Calculated properties

Task: estimate the r2SCAN+SOC result for Ge2MoSi4W2 (No. 44).
Answer: electronic density of states near the Fermi level (within about 0.4 eV) 0.131 states/eV per atom

Q: What does r²SCAN give for Ti substituting for Sc (site 3 of 4) in YSc4InN6 (Cm) (1 in 8)?
A: The substitution energy is 1.0 eV.